Computed values

According to rev-vdW-DF2//r2SCAN+rVV10, the reaction La(PEt3)2* + 3 Cl* → La vacancy + LaCl3(PEt3)2(g) at a top La atom (originally bonded to 8 Cl) on LaCl3(10-10) (1.96 nm² cell) (remark: not checked against measurements; a state may be metastable) has a desorption energy of the etch product of 3.84 eV.
According to r2SCAN+rVV10, the reaction Zr(tfac)2* + 2 F* → ZrF2(tfac)2(g) (tfac = trifluoroacetylacetonate) at the added Zr atom (originally bonded to 6 F) on β-ZrF₄(100) slab with one ZrF₄ unit added (1.54 nm² cell) (remark: not checked against measurements) has a desorption energy of the etch product of 2.78 eV.
According to rev-vdW-DF2//r2SCAN+rVV10, the reaction Al(tfac)2* + F* → Al vacancy + AlF(tfac)2(g) (tfac = trifluoroacetylacetonate) at a top Al atom (originally bonded to 6 F) on α-AlF₃(011̄2), six-coordinated site (1.92 nm² cell) (remark: not checked against measurements; a state may be metastable) has a desorption energy of the etch product of 4.82 eV.
According to RPBE//r2SCAN+rVV10, the reaction ZrH2* + 2 F* → Zr vacancy + ZrH2F2(g) at a top Zr atom (originally bonded to 6 F) on β-ZrF₄(1̄11) slab (1.80 nm² cell) (remark: not checked against measurements) has a desorption energy of the etch product of 1.22 eV.
At the r2SCAN+rVV10 level, the reaction CoCl2* → Co vacancy + CoCl2(g) at a top Co atom (originally bonded to 5 F) on CoF2(110) (1.25 nm² cell) (remark: not checked against measurements; a structure isn't fully relaxed) shows a desorption energy of the etch product of 4.20 eV.